baddeleyite-type HfO2, interstitial hydrogen atom adjacent to an interstitial nitrogen atom, charge -1, spin 1/2, about C1 symmetry; HSE06 (remark: this charge is never the stable one); net spin on all the H atoms: 0.02 electrons; net spin on all the Hf atoms: 0.02 electrons; net spin on all the N atoms: 0.55 electrons; net spin on all the O atoms: 0.40 electrons
diamond cubic Si (Fd-3m), vacancy of Si next to interstitial H, charge 0, spin 1/2, about Cs symmetry; HSE06; net spin on all the H atoms: 0.05 electrons; net spin on all the Si atoms: 0.95 electrons
bixbyite In2O3, interstitial hydrogen atom adjacent to an oxygen self-interstitial, charge 0, spin 1/2, about C1 symmetry; DD-PBE0 on HSE06 geometries (remark: this charge is never the stable one); net spin on all the H atoms: 0.00 electrons; net spin on all the In atoms: -0.02 electrons; net spin on all the O atoms: 1.02 electrons
zircon-type HfO4Si, interstitial hydrogen atom, charge 0, spin 1/2, about C2 symmetry; r2SCAN on HSE06 geometries (remark: this charge is never the stable one); net spin on all the H atoms: 0.58 electrons; net spin on all the Hf atoms: 0.02 electrons; net spin on all the O atoms: 0.40 electrons; net spin on all the Si atoms: 0.00 electrons
MgO (Fm-3m), interstitial H, charge 0, spin 1/2, about Td symmetry; HSE06 (remark: this charge is never the stable one); net spin on all the H atoms: 0.51 electrons; net spin on all the Mg atoms: 0.02 electrons; net spin on all the O atoms: 0.47 electrons
beta-N4Si3 (#176), vacancy on the nitrogen sublattice adjacent to an interstitial hydrogen atom, charge -1, spin 1/2, on the N site with 3 Si at a mean 1.74 Å, about C1 symmetry; HSE06 (remark: this charge is never the stable one); net spin on all the H atoms: 0.09 electrons; net spin on all the N atoms: 0.27 electrons; net spin on all the Si atoms: 0.65 electrons
baddeleyite (O2Zr), substitutional nitrogen on the oxygen site adjacent to an interstitial hydrogen atom, charge -1, spin 1/2, on the O site with 3 Zr at a mean 2.09 Å, about C1 symmetry; PBEsol on HSE06 geometries (remark: this charge is never the stable one); net spin on all the H atoms: 0.01 electrons; net spin on all the N atoms: 0.00 electrons; net spin on all the O atoms: 0.31 electrons; net spin on all the Zr atoms: 0.68 electrons
sinoite (N2OSi2), nitrogen antisite on the oxygen site adjacent to an interstitial hydrogen atom, charge -1, spin 1/2, about Cs symmetry; r2SCAN on HSE06 geometries (remark: this charge is never the stable one); net spin on all the H atoms: 0.09 electrons; net spin on all the N atoms: 0.29 electrons; net spin on all the O atoms: 0.09 electrons; net spin on all the Si atoms: 0.52 electrons
quartz (O2Si) (#154), vacancy on the silicon sublattice adjacent to an interstitial hydrogen atom, charge +1, spin 1, about C1 symmetry; HSE06; net spin on all the H atoms: 0.00 electrons; net spin on all the O atoms: 2.00 electrons; net spin on all the Si atoms: 0.00 electrons